According to HSEsol, the (101) surface of Ru2IrSi3 [P4/mmm] (8.4 Å film) has a WF of 4.53 eV.
According to r2SCAN meta-GGA, Zn$_4$RuSc$_2$ (100) [#129] (16.7 Å slab) has a WF of 4.08 eV.